compound  system  functional  remark  result
aqueous-phase reaction between CH₃C(O)OOH and Ge(SiH₃)₃(OSiH₃) forming CH₃COOH and Ge(SiH₃)₂(OSiH₃)₂  purely implicit solvation in pure water, undissociated molecules at 1 M  r2SCAN-D4/SMD//B3LYP-D4  checked against only a few measurements  ΔG_rxn at 25 °C -422.7 kJ mol⁻¹
aqueous-phase reaction between HF and SiHF₂(GeH₃) forming SiF₃(GeH₃) and H₂  purely implicit solvation in pure water, undissociated molecules at 1 M  ωB97M-V/SMD//B3LYP-D4  checked against only a few measurements; the continuum hydrates HF too weakly  ΔG_rxn at 25 °C -121.8 kJ mol⁻¹; electronic energy of reaction -118.0 kJ mol⁻¹
reaction CH₃COOH + Si(OH)(OSiH₃)₃ → Si(OSiH₃)₃(OC(O)(CH₃)) + H₂O in aqueous solution  purely implicit solvation in pure water, undissociated molecules at 1 M  DLPNO-CCSD(T)/CBS//B3LYP-D4 plus ωB97M-V/SMD solvation  checked against only a few measurements  ΔG_rxn at 25 °C 20.6 kJ mol⁻¹
aqueous-phase reaction between Si(OH)₃(CH₂NH₂) and H₂O forming CH₃(NH₂) and Si(OH)₄  purely implicit solvation in pure water, undissociated molecules at 1 M  PBE0-D3(BJ)/SMD//B3LYP-D4  checked against only a few measurements  ΔG_rxn at 25 °C -113.3 kJ mol⁻¹
the aqueous reaction HF + Si(OH)3(OGa(OH)2(H2O)) → Si(OH)4 + GaF(OH)2(H2O)  undissociated molecules at 1 mol/L in pure water, no explicit solvent  r2SCAN-D4/SMD//B3LYP-D4  checked against only a few measurements; the continuum hydrates HF too weakly  ΔG_rxn at 25 °C -30.7 kJ mol⁻¹
aqueous-phase reaction between H₂O₂ and SiH(SiH₃)₃ forming H₂O and SiH(SiH₃)₂(OSiH₃)  purely implicit solvation in pure water, undissociated molecules at 1 M  PBE0-D3(BJ)/SMD//B3LYP-D4  checked against only a few measurements  ΔG_rxn at 25 °C -451.6 kJ mol⁻¹
aqueous-phase reaction between Si(CH₃)(OSiH₃)₃ and NH₂OH forming Si(CH₃)(ONH₂)(OSiH₃)₂ and SiH₃(OH)  purely implicit solvation in pure water, undissociated molecules at 1 M  LC-ωPBE-D3(BJ)/SMD//B3LYP-D4  checked against only a few measurements  ΔG_rxn at 25 °C 20.9 kJ mol⁻¹
reaction H₂O₂ + Ti(OH)₂(OOH)(NHTi(OH)₃) → Ti(OH)₂(OOH)₂ + Ti(OH)₃(NH₂) in aqueous solution  purely implicit solvation in pure water, undissociated molecules at 1 M  PBE0-D3(BJ)/SMD//B3LYP-D4  checked against only a few measurements  ΔG_rxn at 25 °C -47.6 kJ mol⁻¹
the aqueous reaction H2O2 + GeH(GeH3)2(SiH3) → H2O + GeH(GeH3)2(OSiH3)  undissociated molecules at 1 mol/L in pure water, no explicit solvent  PBE0-D3(BJ)/SMD//B3LYP-D4  checked against only a few measurements  ΔG_rxn at 25 °C -393.4 kJ mol⁻¹
aqueous reaction H3PO4 + Sn(OH)2(CH3)(OSn(OH)3) → Sn(OH)3(OP(O)(OH)2) + Sn(OH)3(CH3)  purely implicit solvation in pure water, undissociated molecules at 1 M  r2SCAN-D4/SMD//B3LYP-D4  checked against only a few measurements  ΔG_rxn at 25 °C -8.2 kJ mol⁻¹
aqueous-phase reaction between H₂O₂ and GeHF₂(SiH₃) forming H₂O and GeF₂(OH)(SiH₃)  purely implicit solvation in pure water, undissociated molecules at 1 M  DLPNO-CCSD(T)/CBS//B3LYP-D4 plus ωB97M-V/SMD solvation  checked against only a few measurements  ΔG_rxn at 25 °C -393.4 kJ mol⁻¹
aqueous-phase reaction between HF and Si(OH)(GeH₃)₃ forming SiF(OH)(GeH₃)₂ and GeH₄  purely implicit solvation in pure water, undissociated molecules at 1 M  ωB97M-V/SMD//B3LYP-D4  checked against only a few measurements; the continuum hydrates HF too weakly  ΔG_rxn at 25 °C -120.1 kJ mol⁻¹; electronic energy of reaction -111.7 kJ mol⁻¹